DFT results

transition-state theory on ωB97M-V//r2SCAN+rVV10 predicts that the reaction O-H* + Ru(PhEt)(Et-chd) → O-Ru(Et-chd)(PhEt·H)* (Ru(PhEt)(Et-chd) = (1-ethyl-1,4-cyclohexadiene)(ethylbenzene)ruthenium) on low-cristobalite SiO2(101) carrying 4.9 single (non-geminal) silanols per nm² (1.63 nm² supercell, gas pressure 10 Pa) (remark: r2SCAN+rVV10 missed its lab check on sticking probabilities; a lower path may exist; the product can fall back, so it assumes a further step that takes 1 s; with estimated vibrations) has a log10 of the net rate per site in s⁻¹ at 150 °C, for this reaction in the absence of competing ones of -16.5, a log10 of the net rate per site in s⁻¹ at 250 °C, for this reaction in the absence of competing ones of -14.0, a log10 of the net rate per site in s⁻¹ at 350 °C, for this reaction in the absence of competing ones of -13.8 and a log10 of the net rate per site in s⁻¹ at 450 °C, for this reaction in the absence of competing ones of -14.1.
transition-state theory on ωB97M-V//r2SCAN+rVV10 gives the reaction O-H* + Hf(MeCp)2Me(OMe) → O-Hf(MeCp)2Me* + MeOH (Hf(MeCp)2Me(OMe) = methoxo(methyl)bis(methylcyclopentadienyl)hafnium) at a full inhibitor layer of ethanol (bound by EtOH + OH* → C2H5O* + H2O; 5.9 per nm²), less one molecule per cell, on amorphous HfO2 with 6.7 OH per 100 Å² of surface (1.19 nm² supercell, gas pressure 10 Pa) (remark: not checked against measurements; a spectator ligand has slipped on or left its metal; one patch of a glass that a learned potential made; with estimated vibrations) a log10 of the net rate per site in s⁻¹ at 150 °C, for this reaction in the absence of competing ones of -26.8, a log10 of the net rate per site in s⁻¹ at 250 °C, for this reaction in the absence of competing ones of -22.5 and a log10 of the net rate per site in s⁻¹ at 350 °C, for this reaction in the absence of competing ones of -19.5.
transition-state theory on optB88-vdW//r2SCAN+rVV10 predicts that the reaction HfI4 → HfI3* + I* at a full inhibitor layer of acetic acid (bound by AcOH → C2H3O2* + ½ H2; 6.7 per nm²), less one molecule per cell, on clean (111) facet of Cu (1.48 nm² supercell, gas pressure 10 Pa) (remark: not checked against measurements; from a constrained structure, not a true saddle; the inhibitors move aside, over an unknown barrier; the top may be a constrained point on the way into the layer; with estimated vibrations) has a log10 of the net rate per site in s⁻¹ at 150 °C, for this reaction in the absence of competing ones of -2.0, a log10 of the net rate per site in s⁻¹ at 250 °C, for this reaction in the absence of competing ones of -1.8 and a log10 of the net rate per site in s⁻¹ at 350 °C, for this reaction in the absence of competing ones of -1.7.
transition-state theory on HSE06-D3(BJ)//r2SCAN+rVV10 predicts that the reaction Zr(NMe2)4 → Zr(NMe2)3* + NMe2* (Zr(NMe2)4 = tetrakis(dimethylamido)zirconium) at a full inhibitor layer of aniline (bound by aniline + OH* → C6H6N* + H2O; 2.3 per nm²), less one molecule per cell, on hydroxylated monoclinic ZrO2(-111), with 4.5 bridging OH per nm² (1.33 nm² cell, gas at 10 Pa) (remark: not checked against measurements; other bonds change too; the product can fall back, so it assumes a further step that takes 1 s; with estimated vibrations) has a log10 of the net rate per site in s⁻¹ at 150 °C, for this reaction in the absence of competing ones of 4.2, a log10 of the net rate per site in s⁻¹ at 250 °C, for this reaction in the absence of competing ones of 3.9 and a log10 of the net rate per site in s⁻¹ at 350 °C, for this reaction in the absence of competing ones of 0.7.
transition-state theory on rev-vdW-DF2//r2SCAN+rVV10 gives the reaction [O]* + Mo(CO)6 → [O]Mo(CO)5* + CO at a full inhibitor layer of acetic acid (bound by AcOH → C2H3O* + O* + ½ H2; 3.9 per nm²) on clean (110) facet of Mo (1.54 nm² supercell, gas pressure 10 Pa) (remark: not checked against measurements; from a constrained structure, not a true saddle; the top may be a constrained point on the way into the layer; with estimated vibrations) a log10 of the net rate per site in s⁻¹ at 150 °C, for this reaction in the absence of competing ones of -11.2, a log10 of the net rate per site in s⁻¹ at 250 °C, for this reaction in the absence of competing ones of -9.7 and a log10 of the net rate per site in s⁻¹ at 350 °C, for this reaction in the absence of competing ones of -8.7.
transition-state theory on rev-vdW-DF2//r2SCAN+rVV10 gives the reaction [C6H6N]* + MoCp2H2 → H* + [C6H6N]MoH(C5H5)2* (MoCp2H2 = bis(cyclopentadienyl)dihydridomolybdenum) at a full inhibitor layer of aniline (bound by aniline → C6H6N* + ½ H2; 2.7 per nm²) on clean (110) facet of W (1.48 nm² supercell, gas pressure 10 Pa) (remark: not checked against measurements; from a constrained structure, not a true saddle; the product can fall back, so it assumes a further step that takes 1 s; the true top may be higher; with estimated vibrations) a log10 of the net rate per site in s⁻¹ at 150 °C, for this reaction in the absence of competing ones of -11.0, a log10 of the net rate per site in s⁻¹ at 250 °C, for this reaction in the absence of competing ones of -11.0 and a log10 of the net rate per site in s⁻¹ at 350 °C, for this reaction in the absence of competing ones of -11.5.
transition-state theory on HSE06-D3(BJ)//r2SCAN+rVV10 gives the reaction O-H* + Mo(PhEt)2 → O-Mo(PhEt)(PhEt·H)* (Mo(PhEt)2 = bis(ethylbenzene)molybdenum) on a-MoO3 surface (4.1 OH nm⁻²) representing the native oxide of molybdenum (1.46 nm² supercell, gas pressure 10 Pa) (remark: r2SCAN+rVV10 missed its lab check on sticking probabilities; a higher saddle may lie on the way; a lower path may exist; one patch of a glass that a learned potential made; other bonds change too; the product can fall back, so it assumes a further step that takes 1 s; with estimated vibrations) a log10 of the net rate per site in s⁻¹ at 150 °C, for this reaction in the absence of competing ones of -12.6, a log10 of the net rate per site in s⁻¹ at 250 °C, for this reaction in the absence of competing ones of -10.3, a log10 of the net rate per site in s⁻¹ at 350 °C, for this reaction in the absence of competing ones of -8.7 and a log10 of the net rate per site in s⁻¹ at 450 °C, for this reaction in the absence of competing ones of -7.6.
transition-state theory on r2SCAN+rVV10 predicts that the reaction [C6H12BO2]* + Ru(tmm)(CO)3 → [C6H12BO2]Ru(tmm)(CO)2* + CO (Ru(tmm)(CO)3 = tricarbonyl(trimethylenemethane)ruthenium) at a full inhibitor layer of pinacolborane (bound by HBpin + H* → BC6H12O2* + H2; 1.7 per nm²) on amorphous Si3N4 film surface with NH2 and NH site densities of 4.3 and 4.3 nm⁻², respectively (1.16 nm² supercell, gas pressure 10 Pa) (remark: not checked against measurements; its edge-sharing tetrahedra may be unusually reactive; one patch of a glass that a learned potential made; the slab has a lower form; with estimated vibrations) has a log10 of the net rate per site in s⁻¹ at 150 °C, for this reaction in the absence of competing ones of -20.1, a log10 of the net rate per site in s⁻¹ at 250 °C, for this reaction in the absence of competing ones of -16.3 and a log10 of the net rate per site in s⁻¹ at 350 °C, for this reaction in the absence of competing ones of -13.7.
transition-state theory on r2SCAN+rVV10 gives the reaction [C8H18O3P]* + Ru(tmm)(CO)3 → [C8H18O3P]Ru(tmm)(CO)2* + CO (Ru(tmm)(CO)3 = tricarbonyl(trimethylenemethane)ruthenium) at a full inhibitor layer of octylphosphonic acid (bound by OctPO3H2 → PC8H18O3* + ½ H2; 5.7 per nm²), less one molecule per cell, on bare Ru(0001) (1.57 nm² cell, gas at 10 Pa) (remark: not checked against measurements; from a constrained structure, not a true saddle; the final products' energy is unknown; the reference layer relaxed to a lower form; with estimated vibrations) a log10 of the net rate per site in s⁻¹ at 150 °C, for this reaction in the absence of competing ones of -51.4, a log10 of the net rate per site in s⁻¹ at 250 °C, for this reaction in the absence of competing ones of -41.8 and a log10 of the net rate per site in s⁻¹ at 350 °C, for this reaction in the absence of competing ones of -35.3.
transition-state theory on optB88-vdW//r2SCAN+rVV10 predicts that the reaction O-H* + InCp → O-In* + CpH (InCp = (cyclopentadienyl)indium) at a full inhibitor layer of aniline (bound by aniline + OH* → C6H6N* + H2O; 4.5 per nm²) on amorphous Al2O3 with 7.2 OH per 100 Å² of surface (1.11 nm² supercell, gas pressure 10 Pa) (remark: not checked against measurements; one patch of a glass that a learned potential made; the slab has a lower form; with estimated vibrations) has a log10 of the net rate per site in s⁻¹ at 150 °C, for this reaction in the absence of competing ones of -18.7, a log10 of the net rate per site in s⁻¹ at 250 °C, for this reaction in the absence of competing ones of -15.1 and a log10 of the net rate per site in s⁻¹ at 350 °C, for this reaction in the absence of competing ones of -12.6.
transition-state theory on optB88-vdW//r2SCAN+rVV10 gives the reaction Ru(cymene)(chd) → Ru(chd)* + cymene* (Ru(cymene)(chd) = (1,3-cyclohexadiene)(p-cymene)ruthenium) at a full inhibitor layer of butanethiol (bound by BuSH → C4H9S* + ½ H2; 5.6 per nm²) on TiN (100), bare (1.78 nm² supercell, gas pressure 10 Pa) (remark: not checked against measurements; a structure isn't fully relaxed; a surface atom is drawn up, over an unknown barrier; from a constrained structure, not a true saddle; its electronic state is in doubt; the final products' energy is unknown; the reference layer relaxed to a lower form; the top may be a constrained point on the way into the layer; with estimated vibrations) a log10 of the net rate per site in s⁻¹ at 150 °C, for this reaction in the absence of competing ones of -96.8, a log10 of the net rate per site in s⁻¹ at 250 °C, for this reaction in the absence of competing ones of -78.8 and a log10 of the net rate per site in s⁻¹ at 350 °C, for this reaction in the absence of competing ones of -66.5.
transition-state theory on rev-vdW-DF2//r2SCAN+rVV10 gives the reaction N-H* + Ru(dmbd)(CO)3 → N-Ru(CO)3(dmbd·H)* (Ru(dmbd)(CO)3 = tricarbonyl(2,3-dimethylbutadiene)ruthenium) on (NH2 + H)/Si(100)-(2×1) (1 NH2 and 1 H per dimer, all NH2 on the same side of the row) (1.18 nm² supercell, gas pressure 10 Pa) (remark: this method missed its lab check on sticking probabilities; a lower path may exist; the product can fall back, so it assumes a further step that takes 1 s; with estimated vibrations) a log10 of the net rate per site in s⁻¹ at 150 °C, for this reaction in the absence of competing ones of -22.2, a log10 of the net rate per site in s⁻¹ at 250 °C, for this reaction in the absence of competing ones of -20.7, a log10 of the net rate per site in s⁻¹ at 350 °C, for this reaction in the absence of competing ones of -19.8 and a log10 of the net rate per site in s⁻¹ at 450 °C, for this reaction in the absence of competing ones of -19.0.